Simulation summary

Calculations on MgCdHg2Se4 [P3m1] (P3m1 ordering, 30% unlike pairs) with SCAN (remark: doubtful: it includes the strain energy of another functional's geometry) yield a formation energy from the elements of -0.62 eV atom⁻¹.